DFT results

crystal, space group, theory, rigidity modulus [GPa], elastic modulus [GPa]
pyrite-type PtP2, -, r2SCAN+rVV10, 135, 329
monoclinic CsGaSe3, P2_1/c, PBEsol, 6, 14